Simulation summary

crystal	symmetry	case	functional	remark	²⁹Si isotropic hyperfine coupling constant [MHz]	axial spin-dipolar term b of the ²⁹Si A-tensor (A∥ = a_iso + 2b) [MHz]
diamond cubic Si	-	H_i–S_Si pair, charge 0, spin 1/2, about C3v symmetry, nucleus: Si with 1 H at 1.52 Å and 3 Si at 2.33 Å, 4.53 Å from the atom with the most spin	r²SCAN on HSE06 geometries	the cell is far too small for this state; the isotropic part lacks core polarization	-32.3	-0.20
4H-SiC	P63mc	C vacancy paired with a vanadium dopant on a Si site, 4H polytype, charge 0, spin 1/2, on the hexagonal site of C and the hexagonal site of Si, about Cs symmetry, nucleus: Si with 3 C at 1.86 to 1.90 Å, 2.79 Å from the atom with the most spin, mean of 2 alike	HSE06	the isotropic part lacks core polarization	33.9	-1.74
beta-Si3N4	P63/m	Al_Si–Al_Si pair, charge -1, spin 1/2, about Cs symmetry, nucleus: Si with 4 N at 1.69 to 1.75 Å, 3.43 Å from the atom with the most spin, mean of 4 alike	PBEsol on HSE06 geometries	the isotropic part lacks core polarization	3.75	-0.41